DFT results

gas-phase reaction Mn(guan)2 → Mn(guan) + guan, guan: N,N'-diisopropyl-2-dimethylamidoguanidinato by PBE0-D3(BJ) -> shortest Mn-N distance to the leaving ligand in the reactant 2.108 Å, longest Mn-N distance to the leaving ligand in the reactant 2.111 Å, total Wiberg-Mayer bond order to the leaving ligand 0.63, Bader charge on the leaving ligand in the reactant -0.70 e, electronic dissociation energy to unrelaxed fragments 451 kJ/mol